Q: What does GGA-PBEsol give for the (001) face of titanium mononitride (TiN) (thickness t = 16.8 Å)?
A: The average nearest-neighbor distance is 2.073 angstrom, the geometric slab thickness excluding atomic radii is 14.86 angstrom and the min. internuclear distance is 1.983 angstrom.

Task: estimate the HSE06@PBE result for the (110) surface of zinc-blende SnC (F-43m) (9.0 Å film, hydrogen-capped).
Answer: ionisation energy 4.94 eV

Task: estimate the optB88-vdW result for the (100) face of HfTiSi2 (No. 31) (thickness t = 3.7 Å).
Answer: work function 4.35 eV

Task: estimate the DFT-LDA result for a sheet of Bi4S3Se3 (Pm) (2 layers) (remark: doubtful).
Answer: electron affinity χ 4.66 eV